Simulation summary

## bare W(110) surface, reaction HfCl4 → HfCl3* + Cl* at a full inhibitor layer of C6H6 (bound by C6H6 → C6H5* + ½ H2; 2.7 per nm²), 1.48 nm² cell
optB88-vdW//r2SCAN+rVV10 results
remark: not checked against measurements
E(adsorbed products) − E(separated reactants): -0.45 eV

## decomposition of CH3CH2OH* to CH3CHOH* + H* on the (0001) surface of ruthenium precovered with ethylbenzene at 1.3 molecules per square nanometer, 1.59 nm² cell, PhEt: ethylbenzene
rev-vdW-DF2 results
remark: not checked against measurements
ΔE_rxn (species adsorbed separately): -0.14 eV

## clean strained Si(001)-(2×1), ε_∥ = −3.0%, reaction C (second layer) + Si (top layer) → C (top layer) + Si (second layer) (direct exchange between the top two layers; the two bonded atoms swap places directly, with no adatom or vacancy to help), 2.22 nm² cell
rev-vdW-DF2//r2SCAN+rVV10 results
remark: not checked against measurements; a bare dimer is flat rather than buckled in some state
reaction energy, E(products) − E(reactants): -0.01 eV
reaction energy for forming the product at the most favourable site found: -0.17 eV

## SiIN(CH3)2* → N(CH3)2* + SiI* on Si-terminated tetragonal MoSi2(112)
optB88-vdW//rev-vdW-DF2 results
remark: not checked against measurements; the surface itself rearranges
ΔE_rxn (species adsorbed separately): 0.05 eV

## TiN(111) with a full monolayer of O at the next-layer N lattice sites and 1/3 ML H bonded to O, reaction O-H* + HfCp2Cl2 → O-Hf(C5H5)Cl2* + CpH (HfCp2Cl2 = dichlorobis(cyclopentadienyl)hafnium), 0.93 nm² cell
rev-vdW-DF2//r2SCAN+rVV10 results
remark: not checked against measurements
E(adsorbed products) − E(separated reactants): -1.20 eV
energy of the separated products relative to the separated reactants: -0.83 eV
gaseous product desorption energy: 0.37 eV

## hydrogen-free a-SiOC containing 9 at.% carbon (Si42C10O64 cell), reaction Si-O + H2 → Si-H + H-O of one molecule with one Si-O bond, at one 1.67 Å bond picked for a low transition state, with the attacked Si bonded to 4 O, and the leaving O to 2 Si at an angle of 158° to the bond
r2SCAN+rVV10 results
remark: this method missed its lab check on reaction energies; the glass is a bond-switching model
overall reaction energy from the free gas molecule and guest-free glass to the product (negative if downhill): 0.01 eV

## the reaction CH3CC* → CH2CC* + H* on Mo(321)
rev-vdW-DF2 results
remark: not checked against measurements
ΔE_rxn (species adsorbed separately): -0.21 eV

## otherwise clean Ge(001)-2×1 with its in-plane lattice constant strained by −1.5%, reaction SiH2* → SiH* + H* (decomposition of an adsorbed fragment; the group's H moves to a surface Ge atom that is two bonds from its site) bridging the two atoms of one dimer (Ge and Ge), 2.48 nm² cell
r2SCAN+rVV10 results
remark: not checked against measurements
reaction energy, E(products) − E(reactants): 0.32 eV

## Si(111):H (1 H per top Si), etch step (*Si)SiHCl2 → *SiH + SiCl2(g) (SiCl2 leaving), 1.15 nm² cell
HSE06-D3(BJ)//r2SCAN+rVV10 with a CCSD(T) cluster correction results
remark: not checked against measurements
reaction energy (to the adsorbed products, before desorption): 1.62 eV

## phosphosilicate glass with one P to eight Si (modelled as Si32P4O74), reaction Si-O + HCl → Si-Cl + H-O of one molecule with one Si-O bond, at one 1.62 Å bond picked as typical, with the attacked Si bonded to 4 O, and the leaving O to 2 Si at an angle of 141° to the bond
r2SCAN+rVV10 results
remark: this method missed its lab check on reaction energies; the glass is a bond-switching model; other bonds change too
overall reaction energy from the free gas molecule and guest-free glass to the product (negative if downhill): 1.01 eV

## detachment of the C(CH2)CHCHCHCH ring from Rh(cyclo[C(CH2)CHCHCHCH])* on Rh(211), with both the ring and Rh remaining adsorbed
r2SCAN+rVV10//rev-vdW-DF2 results
remark: this method puts whole depositions too far uphill; the slab's lower magnetic state isn't used
ΔE_rxn (species adsorbed separately): 0.17 eV

## the reaction OH* → H* + O* on N-terminated ε-TaN(10-11)
r2SCAN+rVV10//rev-vdW-DF2 results
remark: not checked against measurements
ΔE_rxn (species adsorbed separately): -1.14 eV

## hydrogenated a-SiCN containing 39 atom % H (Si36N22C28H54 supercell), reaction Si-N + H2 → Si-H + H-N of one molecule with one Si-N bond, lowest found in a search over such bonds
r2SCAN+rVV10 results
remark: this method missed its lab check on reaction energies; the glass is a bond-switching model
overall reaction energy from the free gas molecule and guest-free glass to the product (negative if downhill): -0.79 eV

## loss of one F atom from adsorbed SiF2I to the surface, forming SiFI* and F*, on Si-terminated NbSi2(10-12)
r2SCAN+rVV10//rev-vdW-DF2 results
remark: not checked against measurements
ΔE_rxn (species adsorbed separately): 0.28 eV

## loss of one H atom from adsorbed CH3CHCH2 to the surface, forming CH2CHCH2* and H*, on Si-terminated NiSi2(111)
r2SCAN+rVV10//rev-vdW-DF2 results
remark: not checked against measurements
ΔE_rxn (species adsorbed separately): 0.06 eV

## dissociation of Ru(CH3NC(CH3)NCH2)* into Ru* and CH3NC(CH3)NCH2* on Al-terminated RuAl(100)
r2SCAN+rVV10//rev-vdW-DF2 results
remark: this method puts whole depositions too far uphill
ΔE_rxn (species adsorbed separately): 0.30 eV